First-principles data

compound  space group  system  theory  remark  result
rhombohedral Na₂HfI₆  R3̄  -  rVV10  -  heat of formation -1.41 eV/atom
trigonal CdZn₃Se₂Te₂  P3m1  -  r²SCAN+D3(BJ)+SOC  -  atomic volume 26.6 Å³/atom
MoP  P-6m2  -  r2SCAN  -  lowest q = 0 optical phonon frequency ν_opt (minus sign if imaginary) 398.8 cm⁻¹
tetragonal Cu₃Sc₃SiSe₈  P4̄  -2.4% (001) biaxial strain  HSE06  -  theoretical direct gap Eg,dir 2.580 eV; strain energy 2.719 meV/atom; average of the two in-plane principal stresses (tension taken as positive) -0.731 GPa
trigonal ZrMo₂SiC₄  P3m1  +1% (101̄0) biaxial strain, out-of-plane dimension fixed  PET-OMat-S (machine-learned potential)  -  lowest q = 0 optical phonon frequency ν_opt (minus sign if imaginary) 86.06 cm⁻¹
L12 MnNi₃  -  -1% axial strain in the [001] direction  r2SCAN  without LO-TO splitting  maximum zone-center phonon frequency (no LO-TO splitting) 303 cm⁻¹
zinc-blende magnesium selenide  F4̄3m  +2.4% (001) biaxial strain, out-of-plane dimension fixed  r2SCAN  -  mean NN distance 2.613 angstrom; shortest Se–neighbor distance in the first coordination shell 2.613 angstrom; longest Se–X distance (X = first-shell neighbor) 2.613 angstrom
monoclinic ScInY₂N₄  C2/m  -  HSE06  -  theoretical bandgap energy 1.96 eV
trigonal PdAuSb₂  P3̄m1  -  HISS  -  theoretical bandgap energy 0.00 eV
orthorhombic Hf₂TaSi₆  C222  -  SevenNet-0 (machine-learned potential)  -  compression modulus 147 GPa
cubic RhNiCuSi  F4̄3m  -  HSE06  doubtful: a missing or small moment may come from starting with too little spin, or none  DOS within ~0.2 eV of EF 0.392 states/eV per atom; Fermi-surface average of vF 5.802 10⁵ m/s
Ca3BrCl5  Amm2  -  PET-OMat-S (machine-learned potential)  -  heat of formation -2.44 eV/atom
Nb2WMo9  Immm  -  PBEsol  -  heat of formation -0.06 eV/atom
trigonal B₅AlN₄As₂  P3m1  -  PET-OMat-S (machine-learned potential)  -  compression modulus 189 GPa
BaPbLu4O8  Amm2  +3% biaxial strain in the (001) plane  DD-PBE0+SOC  -  theoretical bandgap energy 4.42 eV
tetragonal Ta₃Mo₂  I4/mmm  -  HSEsol  -  lowest q = 0 optical phonon frequency ν_opt (minus sign if imaginary) 43.12 cm⁻¹
trigonal HfZr₄S₃Se₇  P3m1  +2% axial strain in the [112̄0] direction  optB88-vdW  -  theoretical direct gap Eg,dir 0.779 eV
tetragonal Rb₂AuI  P4/mmm  -  WC  -  heat of formation -0.87 eV/atom
monoclinic InAl₂P₂Bi  Cm  -  r2SCAN  doubtful  mh* (harmonic average over directions) 0.342 m_e
monoclinic KTlCu₄Nb₂S₈  Pm  -  PBEsol  -  atomic volume 22.5 Å³/atom
rhombohedral AlSbO₃  R3m  -  vdW-DF-C09  -  theoretical bandgap energy 2.49 eV
tetragonal BaMnGe  P4/nmm  -1% (100) biaxial strain  r2SCAN  -  mean NN distance 2.868 angstrom; shortest Ba–neighbor distance in the first coordination shell 3.423 angstrom; longest Ba–X distance (X = first-shell neighbor) 3.650 angstrom; εzz (z normal to the (100) plane) 0.023 %
ScZrCu6  P4/mmm  -  PBEsol  -  lowest q = 0 optical phonon frequency ν_opt (minus sign if imaginary) -58.33 cm⁻¹
triclinic copper metavanadate  P1̄  +1% axial strain in the [001] direction  r2SCAN  without LO-TO splitting  maximum zone-center phonon frequency (no LO-TO splitting) 962 cm⁻¹